Computed values

hydrogenated amorphous silicon carbonitride (SiCN:H) with 39% H (modelled as Si36N22C28H54), reaction Si-H + HBr → Si-Br + H2 of one molecule with one Si-H bond, at one 1.49 Å bond picked for a low product, with the attacked Si bonded to 1 H and 3 N, and the leaving H to 1 Si, with the molecule beside it, before it reacts by r2SCAN+rVV10 (remark: the glass is a bond-switching model) → Bader charge of the attacked Si 2.98 e, Bader charge of the leaving H -0.62 e, Bader charge of the molecule's Br -0.30 e, Bader charge of the transferred H 0.23 e